DFT results

Calculations on Si: silicon with 1 C and 2 Si added, in charge state +2, structure 3ec8ce with PBEsol yield an energy relative to the starting structure of -0.35 eV.